Calculated properties

[r2SCAN on r2SCAN+rVV10 geometries] 2H-MoS2 (P63/mmc) with Nb on 4.17% of the Mo sites (7.7×10²⁰ cm⁻³), bulk layered crystal, periodic array of neutral dopants, at the undoped r2SCAN+rVV10 lattice, no spin-orbit coupling (remark: not checked against measurements): VBM position above E_F = 0.358 eV, E_C − E_F = 1.346 eV
[r2SCAN+rVV10] TiN(111) surface with a full O monolayer at bulk-continuation N sites, one in three O present as O-H, reaction Mo(CO)6 → Mo(CO)5* + CO, lateral cell area: 0.93 nm²: r(Mo–O) for the bond formed, product structure = 2.39 Å
[r2SCAN-D4//ωB97X-D3(BJ)] gas-phase dissociation GeH2(thf) → GeH2 + THF, thf: tetrahydrofuran (remark: not checked against measurements): ΔE_diss(0 K) = 0.84 eV
[r2SCAN+rVV10//rev-vdW-DF2] NHCHCHN adsorbed on NiAl(110) exposing both Al and Ni atoms (remark: the same calculation in rev-vdW-DF2 missed its lab check): reaction energy to form it from the gases NH3, CH4 and H2 = 2.92 eV
[DFT (r2SCAN)] 4H-SiC, interstitial Ag (Ag_i): Bader charge on Ag for defect charge state q = +2 = 0.21 e, Bader charge on Ag for defect charge state q = +1 = 0.12 e
[r2SCAN+rVV10] RuAl(110) (clean surface), O atom (bonded to H and O, and to Ru of the surface) of intact adsorbed H2O2, θ = 1.00 nm⁻² (remark: at best metastable, as a reacted form is lower): r(O-H) = 0.97 Å, bond length d(O-O) = 1.48 Å, adsorbate–substrate bond distance d(O–Ru) = 2.22 Å, height z (z = 0 at the top heavy atom of the adsorbate-free surface) = 2.3 Å
[DFT (r2SCAN)] non-crystalline InGaZnO4 formed by cooling at 3 kelvin per picosecond, O atom (neighbours Ga at 1.82 Å (which has 4 O), Zn at 1.97 Å (3 O), Zn at 2.02 Å (5 O); 2.73 Å from the defect) at an O vacancy holding one H (charge +1; as H on metal; the missing O was bonded to 1 In, 1 Ga and 1 Zn; nearest metals In at 1.7 Å, Ga at 2.1 Å, Zn at 2.2 Å, Zn at 2.8 Å and Ga at 3.0 Å) (remark: not checked against measurements; a learned potential made the glass; without the cell's charged background, about 0.2 eV higher per unit of positive charge; with the core hole its sign may differ): initial-state O 1s core-level shift (CLS) from the mean O binding energy in the defect-free film = -0.07 eV, initial-state O 1s core-level binding energy shift relative to the same atom in the defect-free structure = -0.36 eV
[r2SCAN + spin-orbit coupling] orthorhombic TaRhP [Pnma, orthorhombic], relaxed using the r2SCAN functional, b the shortest axis and c the longest: a-axis ρ₀λ figure of merit in the constant-mean-free-path approximation = 18.1 ×10⁻¹⁶ Ω m², b-axis ρ₀λ figure of merit in the constant-mean-free-path approximation = 16.9 ×10⁻¹⁶ Ω m², c-axis ρ₀λ figure of merit in the constant-mean-free-path approximation = 15.7 ×10⁻¹⁶ Ω m², ρ×λ figure of merit (constant mean free path, from the isotropic average of the conductivity tensor) = 16.8 ×10⁻¹⁶ Ω m²